Calculated properties

| Crystal | Space group | Functional | Shear modulus μ [GPa] | E [GPa] | expt. |
|---|---|---|---|---|---|
| Ba2AlAtO6 | Fm-3m | r²SCAN | 85 | 215 | - |
| Ti4VCo2B12 | Immm | r²SCAN | 243 | 563 | - |
| Ba3Os5O15 | P4/mbm, tetragonal | PBEsol | 83 | 220 | - |
| HgGaBiSe | P63mc, hexagonal | r2SCAN+rVV10 | 19 | 50 | - |
| Mn3AlN | Pm-3m, cubic | r²SCAN | 86 | 212 | - |
| Mn2Fe2O7 | Fd-3m | r²SCAN | 120 | 307 | - |
| SrCdGa4O8 | Imm2, orthorhombic | r²SCAN | 39 | 104 | - |
| Cu2MoO5 | I41/a | r2SCAN+U | 36 | 97 | - |
| delafossite AgScO2 | R-3m | r²SCAN | 40 | 109 | - |
| Cu4FeTiO6 | Cm | r2SCAN+U | 40 | 109 | - |
| SrHfF6 | Fm-3m, cubic | r²SCAN | 19 | 51 | - |
| calcium metavanadate (CaV2O6) | Cmce, orthorhombic | r2SCAN+rVV10 | 28 | 66 | - |
| Co6RhPd | Fm-3m, cubic | r²SCAN | 89 | 234 | - |
| TiF4 | P63/m | r2SCAN+U+rVV10 | 18.7 | 44.5 | - |
| Zr4V3CrAs4 | Pm, monoclinic | PBEsol | 87 | 224 | - |
| Ir2Si3S3 | R-3 | r²SCAN | 94 | 232 | - |
| wurtzite magnesium selenide | - | r²SCAN | 17 | 47 | - |
| rock-salt LiBr | Fm-3m | r²SCAN | 19 | 46 | shear modulus = 15.06 GPa (rock salt, 295 K, Hill average of single-crystal elastic constants, ultrasonic pulse), Young's modulus = 37.67 GPa (NaCl structure, polycrystal, 298 K, Voigt-Reuss-Hill average of single-crystal constants, from single-crystal elastic constants) |
| FeSiAsTe | P1, triclinic | r²SCAN | 14 | 35 | - |
| MgMn3CoNi3 | Pmmm | r²SCAN | 94 | 233 | - |
| germanium dibromide (GeBr2) | Fd-3m, cubic | r²SCAN | 9 | 23 | - |
| Fe3Ti2O8 | Cmc21, orthorhombic | r2SCAN+U | 62 | 163 | - |
| Fe3Ni2Cu3 | P4/mmm | r²SCAN | 77 | 201 | - |
| LiIn2RuO6 | R3, rhombohedral | r²SCAN | 62 | 162 | - |
| Bi2B9SeS8 | P-3m1, trigonal | r2SCAN+rVV10 | 27 | 66 | - |
| alpha-BeCl2 | Ibam | r²SCAN | 5 | 13 | - |
| ScCoNiSn | F-43m, cubic | PBEsol | 64 | 166 | - |
| IrV2O6 | P321, trigonal | r²SCAN | 101 | 265 | - |
| Y2ScFe6Os3B6 | R-3m | r²SCAN | 105 | 268 | - |
| Lu5ZrMnCo9Si2 | P3m1, trigonal | r²SCAN | 66 | 169 | - |
| ZrTa3Fe7Co | P3m1, trigonal | PBEsol | 105 | 272 | - |
| Th3SeS2 | P-6m2, hexagonal | r²SCAN | 45 | 117 | - |